Crystal; Case; Functional; Remark; Result
Al(N(CH3)2)I surface species on Al3Sc(111) whose outermost layer consists of Al and Sc atoms; -; rev-vdW-DF2; this method missed its lab check; formation energy (reference states: Al(s), CH4(g), NH3(g), HI(g), H2(g)) -0.90 eV
the W adatom on bcc W(321); ideal cut; RPBE; not checked against measurements; formation energy relative to the bulk 0.73 eV
F_i defect in amorphous In-Ga-Zn oxide, cation ratio In:Ga:Zn = 4:1:1; site occupied as fluoride at defect charge -1, In cations 2.11, 2.15 and 2.64 Å from F, electron chemical potential at the CBM, ½F2 reference state; HSE06 (relaxed in HSE06); "a learned potential made the glass; not checked against measurements; one site in one model"; formation energy at charge -1 -3.05 eV
CF3CO/Ir(211) adsorption system; -; optB88-vdW//rev-vdW-DF2; the same calculation in rev-vdW-DF2 missed its lab check; formation energy with H2O(g), CH4(g), HF(g) and H2(g) as reference species 2.98 eV
Ti(NH2)Cl3 adsorbed on TiN(100) exposing both N and Ti atoms; -; optB88-vdW//rev-vdW-DF2; the same calculation in rev-vdW-DF2 missed its lab check; reaction energy to form it from solid titanium and gaseous HCl, NH3 and H2 -8.41 eV
chain-C6 adsorbed on Co/Si-terminated CoSi(100); chain-C6: a chain of bare carbon atoms; r2SCAN+rVV10//rev-vdW-DF2; "the same calculation in rev-vdW-DF2 missed its lab check; the slab's lower magnetic state isn't used"; energy of formation from CH4(g) and H2(g) 12.55 eV
adsorbed CHCC on Si-terminated NbSi2(10-12); -; rev-vdW-DF2; "this method missed its lab check; the surface itself rearranges"; energy of formation from CH4(g) and H2(g) 3.55 eV
SiH2I adsorbed on Si-terminated tetragonal MoSi2(112) precovered with 19.4 Mo per nm²; 1.24 nm² cell; optB88-vdW//rev-vdW-DF2; "the same calculation in rev-vdW-DF2 missed its lab check on clean surfaces; the surface itself rearranges; an adsorbed state may be short-lived"; "E_f [SiH4(g)/HI(g)/H2(g) reference] -3.43 eV; change in adsorption energy relative to the clean surface (positive = weaker binding) -1.66 eV"
Mo(CH3C(CH2)(CH3)N) on the Si-terminated Mo3Si(110) surface; -; RPBE//rev-vdW-DF2; the same calculation in rev-vdW-DF2 missed its lab check; reaction energy to form it from solid molybdenum and gaseous CH4, NH3 and H2 5.03 eV
O-O dimer formed by self-trapped holes (peroxide, defect charge +2) in a-InGaZnO4 at a reduced mass density of 4.75 g/cm³; E_F at the conduction band minimum, pristine-film reference, on atoms within a few Å of an O site with states at the VBM (original first shell: 1 Zn at 1.87 Å, 2 In at 2.08 and 2.10 Å); HSE06; "a learned potential made the glass; not checked against measurements, and a related check on crystals missed; one site in one model"; formation energy at charge +2 3.72 eV
peroxo defect of charge +2 arising from hole self-trapping in noncrystalline In-Ga oxide (In:Ga molar ratio 3:1); location: within a few Å of O (VBM site), original bonds: In 2.03 Å, In 2.05 Å, In 2.21 Å, Fermi level: CBM, reference: defect-free film; r2SCAN; "a learned potential made the glass; not checked against measurements, and a related check on crystals missed; one site in one model"; formation energy at charge +2 2.11 eV
cyclo[CH2CH2CHCHCH] adsorbed on Si-terminated C54-TiSi2(111); -; rev-vdW-DF2; this method missed its lab check; energy of formation from CH4(g) and H2(g) 4.69 eV
SiClCH3 adsorbed on Si-terminated HfSi(210) (axes b < c < a); -; optB88-vdW//rev-vdW-DF2; "the same calculation in rev-vdW-DF2 missed its lab check; some starts fell apart, so it may be short-lived"; formation energy with CH4(g), SiH4(g), HCl(g) and H2(g) as reference species -1.65 eV
Ta(CH3OH)(NH) adsorbed on N-terminated ε-TaN(10-11); -; RPBE//rev-vdW-DF2; the same calculation in rev-vdW-DF2 missed its lab check; formation energy (reference states: Ta(s), CH4(g), H2O(g), NH3(g), H2(g)) 0.49 eV
CH3CH2CH2CH2 adsorbed on Ni/Si-terminated NiSi(111); -; optB88-vdW//rev-vdW-DF2; the same calculation in rev-vdW-DF2 missed its lab check; energy of formation from CH4(g) and H2(g) 1.22 eV
interstitial molecular N2 in amorphous indium zinc oxide (In:Zn = 2:1); average over void-adjacent sites, E_F = E_C, referenced to gas-phase N2; HSE06; "a learned potential made the glass; not checked against measurements; without dispersion"; formation energy at charge 0 1.53 eV
O_i defect in amorphous In-Zn oxide, cation ratio In:Zn = 5:1; E_F = E_CBM, μ_O = ½E(O2), peroxide site, bond lengths at q = 0: O(1)–Zn 1.95 Å, O(1)–In 2.36 Å, O(2)–Zn 2.12 Å, O(2)–In 2.15 Å; HSE06; "a learned potential made the glass; not checked against measurements, and a related check on crystals missed; one site in one model"; "formation energy at charge 0 0.46 eV; formation energy at charge -2 -0.14 eV"
O* on Rh(111) at an acac* precoverage of 1.9 nm⁻²; 1.57 nm² cell, acac: acetylacetonate; optB88-vdW//rev-vdW-DF2; the same calculation in rev-vdW-DF2 missed its lab check on clean surfaces; energy of formation from H2O(g) and H2(g) 0.21 eV
Ti(CH3NCH2)(N(CH3)2)2Cp adsorbed on Al-terminated Al3Ti(110); -; optB88-vdW//rev-vdW-DF2; the same calculation in rev-vdW-DF2 missed its lab check; reaction energy to form it from solid titanium and gaseous CH4, NH3 and H2 8.31 eV
Ru(Me-amd)2 adsorbed on Ru(10-11); Me-amd: N,N'-dimethylacetamidinate; RPBE//rev-vdW-DF2; the same calculation in rev-vdW-DF2 missed its lab check; reaction energy to form it from solid ruthenium and gaseous CH4, NH3 and H2 10.34 eV
an O vacancy near the interface of amorphous Al2O3 on amorphous InGaZnO4; 2.0 Å into the amorphous Al2O3 from interface 2, at a site bonded to 2 Al, Fermi level at the VBM of amorphous InGaZnO4, against O2 molecules; HISS; "one site in one model; not converged with the cell's size; a lower structure may be missing; not checked against measurements"; formation energy of the defect with charge q = +2 -2.73 eV
SiFI adsorbed on Si-terminated ZrSi2(021) (axes c < a < b); -; optB88-vdW//rev-vdW-DF2; the same calculation in rev-vdW-DF2 missed its lab check; formation energy with HF(g), SiH4(g), HI(g) and H2(g) as reference species -2.90 eV
CHCCHCHCHC adsorbed on Ru/Si-terminated CsCl-type RuSi(110); -; r2SCAN+rVV10//rev-vdW-DF2; the same calculation in rev-vdW-DF2 missed its lab check; energy of formation from CH4(g) and H2(g) 8.46 eV
F_i defect in amorphous In-Ga-Zn oxide, cation ratio In:Ga:Zn = 1:3:6; site occupied as fluoride at defect charge -1, Zn cations 2.00, 2.19 and 2.26 Å from F, electron chemical potential at the CBM, ½F2 reference state; HSE06 (relaxed in HSE06); "a learned potential made the glass; not checked against measurements; one site in one model"; formation energy at charge -1 -3.30 eV